DFT results

(110)-oriented Rh5CuAl4 surface (space group P4/mmm, no. 123), slab thickness = 8.4 Å; HSE (remark: doubtful: it includes the strain energy of another functional's geometry); surface energy σ 2.18 J m⁻²
YPb3 (space group Pm-3m, no. 221), Ca incorporated on the Y sublattice (Ca_Y), dopant: Ca, 12.5%; revTPSS (remark: doubtful); D(E) averaged from about 0.4 eV below to about 0.4 eV above EF 0.550 states/eV per atom
Ag5Se (space group P-62m, no. 189); HSE12s; D(E) averaged from about 0.4 eV below to about 0.4 eV above EF 0.183 states/eV per atom
Sc2In3GaN6 (space group Pm), neutral In-on-Sc antisite (site 2 of 2), 24-atom cell, from the pure elements; r²SCAN+D3(BJ)-ATM; E_f 4.44 eV
BiSb3O2S4 (space group Cm, no. 8); r²SCAN; ρ 5.288 g/cm³; average nearest-neighbor distance ⟨dNN⟩ 2.322 Å; lattice parameter a 11.18 Å; lattice constant b 4.069 Å; cell length c 10.34 Å; conventional unit-cell parameter β 101.3 °
Ti3Cu2Al4 (space group C2/m, no. 12); r²SCAN; smallest interatomic separation 2.388 Å
TlCdCrCl6 (space group P312), (11-20) surface, 6.5 Å film; HSE; EA 4.99 eV
ZrFeCo4 (space group F-43m, no. 216); r²SCAN+rVV10; highest spin magnetic moment among all atomic sites 3.097 μB
ordered Mg7In0.5Ga0.5 (space group P4/mmm, no. 123), Pb incorporated on the Ga sublattice (Pb_Ga), on 1 of 4 sublattice sites; GGA-PBEsol (remark: doubtful); D(E) averaged from about 0.4 eV below to about 0.4 eV above EF 0.390 states/eV per atom
ordered SrZn0.25Hg0.75O2 (space group R-3m, no. 166); r²SCAN; atomic volume 20.1 Å3/atom
TiTa5W6 (space group C2/m, no. 12), neutral vacancy on the W sublattice (V_W) (next to 6 Ta and 2 Ti), 24-atom host supercell, chemical potentials taken from the elemental phases; GAM (remark: doubtful: it includes the strain energy of another functional's geometry); E_f 4.88 eV
ordered Sr0.5Ca0.5Si0.5Ge0.5N (space group Pm, no. 6); DFT-LDA; calculated band-gap energy 0.00 eV
padmaite (PdBiSe), neutral Pd on the Se site (Pd_Se), supercell of 24 atoms; r²SCAN; D(E) averaged from about 0.4 eV below to about 0.4 eV above EF 0.391 states/eV per atom
CoHfF6 (space group Fm-3m, no. 225); PBEsol+DMFT; maximum long-time d-shell magnetic moment in the paramagnetic phase 2.924 μB; largest instantaneous d-electron local moment 2.937 μB
CaRu2S5O (space group Cm); PBEsol+DMFT; maximum long-time d-shell magnetic moment in the paramagnetic phase 0.122 μB; largest instantaneous d-electron local moment 1.425 μB; quasiparticle mass renormalisation 1.156
Hf2CoNiSi2 (space group R3m, no. 160), Sb incorporated on the Si sublattice (Sb_Si) (next to 3 Co and 1 Ni), on 1 of 8 sublattice sites; r²SCAN; ΔE_sub -0.27 eV